At the r2SCAN level, amorphous gallium zinc oxide (Ga:Zn = 5:1 in atomic ratio) with interstitial fluorine (charge -1, as a fluoride ion, with F bonded to Ga at 1.95 Å, Ga at 2.08 Å, Ga at 2.28 Å) (remark: a learned potential made the glass) shows a highest harmonic LVM wavenumber of the defect in a rigid host of 443 1/cm and a Bader charge on that F atom of -0.81 e.
According to r2SCAN, F at an interstitial site in amorphous In-Ga-Zn oxide (In:Ga:Zn = 3:2:1 at. ratio) (charge -1, as a fluoride ion, with F bonded to In at 2.05 Å, Zn at 2.12 Å) (remark: a learned potential made the glass) has a highest harmonic LVM wavenumber of the defect in a rigid host of 430 1/cm and a Bader charge on that F atom of -0.76 e.